Ta2ReTe2 in I4/mmm by r2SCAN+rVV10 => highest plasma frequency of any direction 5.14 eV, mean plasma frequency within the layers 5.14 eV
CdPtCa in Pnma by r2SCAN => net moment 0.00 μB per atom
MgB12C2 in Pm by r2SCAN => energy of formation -0.17 eV per atom
ordered Ge0.5Si0.5O2 in I-4 by r2SCAN => energy of formation -2.37 eV per atom